formula  symmetry  theory  average volume per atom [Å^3/atom]
NiAu$_{2}$O$_{2}$  R$\bar{3}$m  r²SCAN  13
BaAc$_{4}$P$_{4}$S  I4/m  r²SCAN  32